DFT results

OsBi12O20 [I23, no. 197] | r²SCAN, without spin-orbit coupling, over all directions | effective mass of electrons 1.14 m0
BeLi2I4 [Pnma, no. 62] | r²SCAN+rVV10 | volume 29.4 Å^3/atom
Pd3LaSe4 [Pm-3n, no. 223] | r²SCAN+rVV10 | ratio of the second-largest to the largest principal plasma energy 1 | solar-weighted absorptance of a planar surface 61 % | visible light transmittance of a film 10 nm thick 34 % | negative of the ratio of the real to the imaginary part of the permittivity at 633 nm 0.00 | reflectance R at λ = 633 nm 42 % | reflectivity difference ΔR between polarisations at λ = 633 nm 0 points
In3Al5O12 [Ia-3d] | r²SCAN with independent particles and HSE06's gap, at long wavelengths | IPA birefringence Δn(0) in the static limit 0.000 | static refractive index in the independent-particle approximation 1.84
InCs2H5 [P4/mmm, no. 123] | HSE06 | calculated direct gap Eg^dir 2.93 eV | calculated band-gap energy (incl. SOC) 2.52 eV
chalcopyrite magnesium silicon diphosphide | AMSET without the carriers' screening of phonons (r²SCAN's bands fitted to HSE06's, with spin-orbit coupling) | fraction of hole scattering due to polar phonons in the pure crystal at 600 K 88 % | thermoelectric power factor (PF) anisotropy ratio, best/worst axis, with hole doping optimized for the best axis (AMSET, T = 600 K) 1.3 | p-type PF_max (AMSET, best axis, 600 K) 21.0 μW/(cm K²) | AMSET electrical conductivity at 600 K for a hole concentration of 10¹⁹ cm⁻³ 32 S/cm | hole drift mobility μ computed using AMSET at a carrier density of 10¹⁹ cm⁻³ and 600 K 20 cm²/(V s)
HgCd2S3 [Cc] | PBEsol, with HSE06's band energies | share of electron resistivity from LA and TA phonon scattering (nearest 5%) 0.00 % | electron momentum relaxation time 54 fs | mobility of electrons along the most favourable axis, calculated with full matrix elements 650 cm²/(V s) | magnitude of the thermoelectric power α for electron doping of 10¹⁸ cm⁻³ within that model 210 μV K⁻¹ | electron density-of-states effective mass (HSE06) 0.14 m0 | acoustic-phonon contribution to the hole resistivity, to the nearest 5% 10 %
BeZn3Se4 [P-43m, no. 215] | r2SCAN | bulk modulus K 68 GPa
Cs4P2Se9 (1 1 -1) [C2/c, no. 15] | r2SCAN | surface energy 0.17 J/m²
Mg8Dy3 [R-3m, no. 166] | r2SCAN | enthalpy of formation -0.08 eV atom⁻¹
indium monobismuthide [F-43m, no. 216] | PBEsol | density ρ 7.09 g/cm3 | formation energy with respect to competing phases 63 meV atom⁻¹ | density of states at the Fermi level 0.08 per eV per atom
stannite CdAg2GeSe4 [I-42m, no. 121] | r2SCAN | volume 26.4 Å^3/atom